formula; case; theory; remark; result
boron–argon neutral-atom pair in isolation; head-on approach along the lowest potential curve found, at the stated c.m. energy; scalar-relativistic ωB97M-V; not checked against measurements; "r_min(E = 1 eV) 1.975 angstrom; r_min(E = 3 eV) 1.581 angstrom; r_min(E = 10 eV) 1.241 angstrom; r_min(E = 30 eV) 0.993 angstrom; r_min(E = 100 eV) 0.732 angstrom; r_min(E = 300 eV) 0.4828 angstrom"
a-In–Ga–Zn–O with cation ratio In:Ga:Zn = 1:1:4; "O atom (bonded to 1 In, 1 Ga and 1 Zn; 2.80 Å from the defect) at an O vacancy holding one H (charge -1; as H on metal; the missing O was bonded to 2 Ga and 1 Zn; nearest metals Ga at 1.8 Å, Zn at 1.9 Å, Ga at 2.7 Å, Ga at 3.1 Å and Ga at 3.4 Å)"; LAK on r2SCAN geometries; "such values missed their lab check; a learned potential made the glass; it may ionize in a larger cell; metals trap two of the electrons, and in HSE06 such forms are almost never as stable as charge +1"; nuclear quadrupole coupling constant C_Q of ¹⁷O 4.99 MHz
Ir substituting for Zr in amorphous ZrB2; mean value over the sites sampled; PBEsol on r2SCAN geometries; "not checked against measurements; a learned potential made the glass"; substitution energy with bulk Ir and bulk Zr as reference states 1.57 eV
H in place of one Si atom 1.4 Å below the Si-terminated NiSi2(111) surface; H sits at the side of the vacancy, whose formation is included; RPBE on rescaled rev-vdW-DF2 geometries; the same calculation in rev-vdW-DF2 missed its lab check on pure metals; "substitution energy (H taken from gaseous ½ H2, Si returned to solid Si) 1.56 eV; E_seg (vs. equivalent site 4.6 Å deep, negative when this site is preferred) 0.42 eV"
isolated H adatom on clean β-Si3N4(0001); -; HSE06+D3(BJ)//r2SCAN+rVV10; "not checked against measurements; the surface is metastable, as it has a lower form"; adsorption energy referenced to the isolated gas-phase atom (negative if bound) -3.344 eV
non-crystalline InGaZnO4; "In atom (with a share of the trapped electrons; neighbours O at 2.10, 2.30 and 2.34 Å; nearest metal In at 2.82 Å; 2.56 Å from the defect) at interstitial H (charge -1; as a hydroxyl; nearest metals In at 2.5 Å, In at 2.5 Å, In at 2.6 Å, Zn at 2.9 Å and Ga at 3.1 Å)"; r²SCAN; "not checked against measurements; a learned potential made the glass; metals trap two of the electrons, and in HSE06 such forms are almost never as stable as charge +1; includes a lasting rearrangement of the glass; without the cell's charged background, about 0.2 eV higher per unit of positive charge; with the core hole its sign may differ"; "initial-state ΔBE(In 1s) vs. the In mean in the defect-free film 0.58 eV; In 1s binding energy shift without final-state effects, relative to the same atom in the absence of the defect 0.69 eV"
t-phase ZrO2 (space group P42/nmc) with 3.12 cation% Lu and 3.12 cation% Nb; fully relaxed Zr30LuNbO64 supercell, one special quasi-random structure; r2SCAN+rVV10; not checked against measurements; "BH 193 GPa; VRH shear modulus 73 GPa"
OH-terminated α-cristobalite SiO2(101) bearing 4.9 single Si–OH groups per square nanometer; "C atom (in C8H19N2OW; bonded to 3 H and C; one of 6 alike) of the adsorbed product of the step O-W(NtBu)2(NMe2)* + H2O → O-W(NtBu)2(OH)* + HNMe2 (earlier: W(NtBu)2(NMe2)2 binds at O-H and loses NMe2 as HNMe2), at a coverage of 0.61/nm²"; r2SCAN+rVV10; the product may have lower forms; "interatomic distance between bonded C and H atoms 1.09 angstrom; d_C-C 1.53 angstrom; height above the topmost non-hydrogen atom of the adsorbate-free surface 4.0 angstrom"